LAK on r2SCAN geometries run on low-density a-InGaZnO4 (ρ = 4.75 g/cm³), O atom (bonded to 2 Ga and 1 Zn at 1.83 to 2.07 Å), defect-free quenched configuration #5 (remark: such values missed their lab check; a learned potential made the glass; the sign means little, as η is near 1) finished: ¹⁷O quadrupole coupling C_Q (eQV_zz/h) = -4.91 MHz